r²SCAN+rVV10 gives the reaction O-H* + O-Zr(OH)3* → (O)2Zr(OH)2* + H2O (condensation; following O-H* + ZrCl4 → O-ZrCl3* + HCl and then O-ZrCl3* + H2O → O-ZrCl2(OH)* + HCl and then O-ZrCl2(OH)* + H2O → O-ZrCl(OH)2* + HCl and then O-ZrCl(OH)2* + H2O → O-Zr(OH)3* + HCl; the grafted Zr is bonded to one O and one OH of the surface) on a-SiO2 surface with an areal OH density of 4.1 × 10¹⁴ cm⁻² (1.45 nm² cell) (remark: not checked against measurements; may be largely strain; one patch of a glass that a learned potential made) a reaction energy (to the separated products) of 0.51 eV, a reaction energy (to the adsorbed products, before desorption) of -0.06 eV and a desorption energy of the gaseous product of 0.58 eV.

TASK predicts that Ge on Si's site near the interface of SiO2 on Si0.5Ge0.5(001) strained to Si (2.2 Å into the amorphous SiO2 from interface 1, at a site bonded to 4 O) (remark: one site in one model; shallow levels aren't counted) has a stable charge across the gap of Si0.5Ge0.5 of 0.00 e.

r²SCAN+rVV10//rev-vdW-DF2 gives the reaction Mo(Cp)* → Mo* + (Cp)* on Si-terminated Mo5Si3(110) (remark: the same calculation in rev-vdW-DF2 missed its lab check; the saddle has no imaginary mode on a rigid slab; a much lower path may exist) an activation barrier from the adsorbed reactant of 3.33 eV.

transition-state theory on r²SCAN+rVV10 gives a single Mo adatom on monolayer h-BN under 3% of biaxial tension (remark: this method missed its lab check on barriers; a barrier under about 0.01 eV isn't resolved; the prefactor is assumed, and may be tenfold off; only a scale, as the barrier is under 3 kT) a rate per path of hopping in the easiest direction (25 °C) of 5.7e+12 s⁻¹, a rate per path of hopping in the easiest direction (100 °C) of 7.3e+12 s⁻¹, a rate per path of hopping in the easiest direction (250 °C) of 1e+13 s⁻¹ and a rate per path of hopping in the easiest direction (400 °C) of 1.4e+13 s⁻¹.